1. (001) orthorhombic La$_{3}$FeC$_{3}$ surface (Cmcm, #63), 13.6 Å film: HSE06 (remark: doubtful: it includes the strain energy of another functional's geometry) surface energy σ 0.92 J/m^2
2. (110) orthorhombic Pd$_{2}$Ni surface (Immm, #71), 10.8 Å film: SOGGA (remark: doubtful: it includes the strain energy of another functional's geometry) surface energy σ 1.91 J/m^2
3. (010) monoclinic Tl$_{2}$ZrSe$_{3}$ surface (P2$_{1}$/m, #11), 4.0 Å film: r²SCAN+rVV10 (remark: doubtful: it includes the strain energy of another functional's geometry) surface energy σ 0.38 J/m^2
4. (110) tetragonal NiCu$_{3}$ surface (P4/mmm, #123), 5.3 Å film: HISS (remark: doubtful: it includes the strain energy of another functional's geometry) surface energy σ 1.67 J/m^2
5. (001) monoclinic Al$_{2}$V$_{2}$O$_{7}$ surface (C2/c, #15), 9.7 Å film: LDA+U (remark: doubtful: it includes the strain energy of another functional's geometry) surface energy σ 1.16 J/m^2
6. (100) tetragonal CaCu$_{2}$Zn$_{2}$ surface (I4/mmm, #139), 6.2 Å film: PBEsol surface energy σ 1.04 J/m^2
7. (11-20) hexagonal TaMoN$_{2}$ surface (P-6m2, #187), 5.7 Å film: BEEF-vdW (remark: doubtful: it includes the strain energy of another functional's geometry) surface energy σ 2.43 J/m^2
8. Ni2Zr3Ge4 (C2/m), (010) surface, 8.0 Å film: r2SCAN surface energy σ 1.59 J/m^2
9. (001) tetragonal RuGeSi surface (P4/nmm, #129), 16.1 Å film: PET-MAD-S 1.6 (machine-learned potential) surface energy σ 0.99 J/m^2
10. Bi2AsS2 (C2/m), (010) surface, 6.1 Å film: PET-OMat-S (machine-learned potential) surface energy σ 0.49 J/m^2
11. (101) tetragonal MnCo$_{5}$ surface (P4/mmm, #123), 7.1 Å film: PBEsol (remark: doubtful) surface energy σ 3.04 J/m^2
12. (110) tetragonal MnAuAg surface (I4mm, #107), 7.1 Å film: HSEsol (remark: doubtful: it includes the strain energy of another functional's geometry) surface energy σ 1.09 J/m^2